Simulation summary

Ga$_2$CuSe$_4$ (P$\bar{4}$2m) | r²SCAN | average partial charge on copper by Bader partitioning: 0.49 e | average partial charge on gallium by Bader partitioning: 1.06 e | average partial charge on selenium by Bader partitioning: -0.65 e
CaNi$_2$P$_2$O$_8$ (C2/c) | r2SCAN+U | average partial charge on calcium by Bader partitioning: 1.67 e | average partial charge on nickel by Bader partitioning: 1.41 e | average partial charge on phosphorus by Bader partitioning: 3.88 e | average partial charge on oxygen by Bader partitioning: -1.53 e
Rh$_5$Ru$_4$ (I4/mmm) | r²SCAN | average partial charge on ruthenium by Bader partitioning: 0.15 e | average partial charge on rhodium by Bader partitioning: -0.12 e
Zn$_{17}$Tm$_2$ (R$\bar{3}$m) | r²SCAN | average partial charge on thulium by Bader partitioning: 1.56 e | average partial charge on zinc by Bader partitioning: -0.18 e
Y2Sc5Zr (Pbam) | r²SCAN | average partial charge on yttrium by Bader partitioning: 0.68 e | average partial charge on scandium by Bader partitioning: 0.25 e | average partial charge on zirconium by Bader partitioning: -2.60 e
IrRh$_3$La$_2$Ge$_4$ (P$\bar{4}$m2) | r²SCAN | average partial charge on lanthanum by Bader partitioning: 1.58 e | average partial charge on rhodium by Bader partitioning: -0.61 e | average partial charge on iridium by Bader partitioning: -0.97 e | average partial charge on germanium by Bader partitioning: -0.09 e
ScB$_2$C$_2$ (Pbam) | r²SCAN | average partial charge on scandium by Bader partitioning: 1.73 e | average partial charge on boron by Bader partitioning: 1.22 e | average partial charge on carbon by Bader partitioning: -2.08 e
YbK$_3$At$_6$ (C2) | r2SCAN+rVV10 | average partial charge on potassium by Bader partitioning: 0.81 e | average partial charge on ytterbium by Bader partitioning: 1.71 e | average partial charge on astatine by Bader partitioning: -0.69 e
InSr (Cmcm) | r²SCAN | average partial charge on strontium by Bader partitioning: 1.31 e | average partial charge on indium by Bader partitioning: -1.31 e
hexagonal Tb(OH)3 (P63/m) | r²SCAN | average partial charge on terbium by Bader partitioning: 2.27 e | average partial charge on oxygen by Bader partitioning: -1.30 e | average partial charge on hydrogen by Bader partitioning: 0.55 e
NpO$_2$F$_2$ (R$\bar{3}$m) | r2SCAN+rVV10 | average partial charge on neptunium by Bader partitioning: 3.03 e | average partial charge on oxygen by Bader partitioning: -0.78 e | average partial charge on fluorine by Bader partitioning: -0.73 e
PtRhLa$_4$Te$_2$ (P2/m) | r2SCAN+rVV10 | average partial charge on lanthanum by Bader partitioning: 1.52 e | average partial charge on rhodium by Bader partitioning: -1.75 e | average partial charge on platinum by Bader partitioning: -1.78 e | average partial charge on tellurium by Bader partitioning: -1.27 e
InZr$_7$ (Fm$\bar{3}$m) | r²SCAN | average partial charge on zirconium by Bader partitioning: 0.20 e | average partial charge on indium by Bader partitioning: -1.38 e
PtCs$_2$Br$_3$Cl (Amm2) | r2SCAN+rVV10 | average partial charge on cesium by Bader partitioning: 0.85 e | average partial charge on platinum by Bader partitioning: 0.37 e | average partial charge on bromine by Bader partitioning: -0.49 e | average partial charge on chlorine by Bader partitioning: -0.59 e
WO$_8$P$_2$ (Pnma) | r²SCAN | average partial charge on tungsten by Bader partitioning: 3.20 e | average partial charge on phosphorus by Bader partitioning: 3.89 e | average partial charge on oxygen by Bader partitioning: -1.37 e
SrZnCr(PO4)2 (P-1) | r2SCAN+U | average partial charge on strontium by Bader partitioning: 1.71 e | average partial charge on zinc by Bader partitioning: 1.41 e | average partial charge on chromium by Bader partitioning: 1.51 e | average partial charge on phosphorus by Bader partitioning: 3.87 e | average partial charge on oxygen by Bader partitioning: -1.54 e
Cu$_2$MnTi$_3$P$_6$O$_{24}$ (P1) | r2SCAN+U | average partial charge on copper by Bader partitioning: 1.11 e | average partial charge on manganese by Bader partitioning: 1.99 e | average partial charge on titanium by Bader partitioning: 2.50 e | average partial charge on phosphorus by Bader partitioning: 3.91 e | average partial charge on oxygen by Bader partitioning: -1.46 e
SnAcCsS$_4$ (P2$_1$/m) | r2SCAN+rVV10 | average partial charge on cesium by Bader partitioning: 0.84 e | average partial charge on actinium by Bader partitioning: 2.11 e | average partial charge on tin by Bader partitioning: 1.52 e | average partial charge on sulfur by Bader partitioning: -1.12 e
C$_6$H$_8$I$_4$N$_4$Pb (C2/c) | r2SCAN+rVV10 | average partial charge on lead by Bader partitioning: 1.02 e | average partial charge on carbon by Bader partitioning: 0.67 e | average partial charge on nitrogen by Bader partitioning: -1.32 e | average partial charge on hydrogen by Bader partitioning: 0.34 e | average partial charge on iodine by Bader partitioning: -0.62 e
PtPd$_3$Ca$_2$Si$_4$ (P$\bar{4}$m2) | r²SCAN | average partial charge on calcium by Bader partitioning: 1.42 e | average partial charge on palladium by Bader partitioning: -1.07 e | average partial charge on platinum by Bader partitioning: -1.43 e | average partial charge on silicon by Bader partitioning: 0.45 e
Al$_7$Co$_5$Sc$_6$ (P6$_3$/mcm) | r²SCAN | average partial charge on scandium by Bader partitioning: 1.46 e | average partial charge on cobalt by Bader partitioning: -2.44 e | average partial charge on aluminum by Bader partitioning: 0.49 e
Pb$_3$P$_4$O$_{13}$ (P$\bar{1}$) | r²SCAN | average partial charge on lead by Bader partitioning: 1.57 e | average partial charge on phosphorus by Bader partitioning: 3.86 e | average partial charge on oxygen by Bader partitioning: -1.55 e
Mg2RhZn6 (P42/mnm) | r²SCAN | average partial charge on magnesium by Bader partitioning: 1.59 e | average partial charge on rhodium by Bader partitioning: -1.27 e | average partial charge on zinc by Bader partitioning: -0.32 e
Sn$_6$Mg$_5$La$_4$ (Cmc2$_1$) | r²SCAN | average partial charge on lanthanum by Bader partitioning: 1.44 e | average partial charge on magnesium by Bader partitioning: 1.46 e | average partial charge on tin by Bader partitioning: -2.17 e
C$_9$H$_{11}$NO$_5$ (P2$_1$) | r2SCAN+rVV10 | average partial charge on carbon by Bader partitioning: 0.69 e | average partial charge on hydrogen by Bader partitioning: 0.07 e | average partial charge on oxygen by Bader partitioning: -1.16 e | average partial charge on nitrogen by Bader partitioning: -1.22 e
HoCa$_2$SbO$_6$ (R3) | r²SCAN | average partial charge on calcium by Bader partitioning: 1.60 e | average partial charge on holmium by Bader partitioning: 2.18 e | average partial charge on antimony by Bader partitioning: 3.05 e | average partial charge on oxygen by Bader partitioning: -1.41 e
ZrNbP$_3$O$_{12}$ (R3c) | r²SCAN | average partial charge on zirconium by Bader partitioning: 2.84 e | average partial charge on niobium by Bader partitioning: 3.03 e | average partial charge on phosphorus by Bader partitioning: 3.92 e | average partial charge on oxygen by Bader partitioning: -1.47 e
NpAuNa$_2$O$_6$ (C2/m) | r²SCAN | average partial charge on sodium by Bader partitioning: 0.89 e | average partial charge on gold by Bader partitioning: 1.23 e | average partial charge on neptunium by Bader partitioning: 2.94 e | average partial charge on oxygen by Bader partitioning: -0.99 e
TiBa$_4$P$_4$ (P4$_2$/nmc) | r2SCAN+rVV10 | average partial charge on barium by Bader partitioning: 1.34 e | average partial charge on titanium by Bader partitioning: 1.49 e | average partial charge on phosphorus by Bader partitioning: -1.71 e
Ga$_2$Sr$_2$BaSi$_2$ (Immm) | r²SCAN | average partial charge on barium by Bader partitioning: 1.17 e | average partial charge on strontium by Bader partitioning: 1.34 e | average partial charge on gallium by Bader partitioning: -0.51 e | average partial charge on silicon by Bader partitioning: -1.41 e
Cs2NbSe2S (C2/m) | r2SCAN+rVV10 | average partial charge on cesium by Bader partitioning: 0.81 e | average partial charge on niobium by Bader partitioning: 1.59 e | average partial charge on selenium by Bader partitioning: -1.07 e | average partial charge on sulfur by Bader partitioning: -1.08 e
Sb$_2$F$_{13}$ (P$\bar{1}$) | r2SCAN+rVV10 | average partial charge on antimony by Bader partitioning: 3.39 e | average partial charge on fluorine by Bader partitioning: -0.52 e